DFT results

| Compound | Space group | Case | Theory | Remark | Result |
|---|---|---|---|---|---|
| gaseous SbH2(OiPr) | - | name: dihydrido(isopropoxo)antimony | ωB97X-D3(BJ) | - | Hirshfeld charge on the Sb atom 0.34 e; Hirshfeld charge on each lone H on the central Sb -0.07 e; Hirshfeld charge on the isopropoxo ligand -0.20 e |
| a-InGaO (In:Ga = 1:1) | - | O atom (bonded to 2 In and 1 Ga; 3.98 Å from the defect) at interstitial H (charge +1; as a hydroxyl; nearest metals Ga at 2.5 Å, Ga at 2.6 Å, In at 2.7 Å, In at 3.0 Å and In at 3.0 Å) | HSE06 on r²SCAN geometries | such values missed their lab check; a learned potential made the glass | quadrupole coupling C_Q of ¹⁷O 4.94 MHz |
| C at the Σ9 (221)[1-10] symmetric tilt grain boundary in fcc Rh | - | interstitial, 1.15 solute atoms per nm² | PBEsol + Landauer transport | the same calculation in r2SCAN missed its lab check on pure metals' clean boundaries; may not be converged | specific resistance added to the clean boundary's 0.029 fΩ m²; specific resistance 0.436 fΩ m²; mean electron reflection probability 49.5 %; Landauer conductance per area 1.134 ×10¹⁵ S/m² |
| α-Al2O3 | R-3c | interstitial Ir, net spin 1 μB at charge 0 and 0 μB at charge -1, in a metastable form at charge 0 | r²SCAN + one-dimensional multiphonon theory with HSE06 coupling | one charge is never the lowest (negative U); such values missed their lab check badly, and real capture can be far faster | direct multiphonon capture cross-section at 300 K (electron capture at charge 0) 1.6e-18 cm² |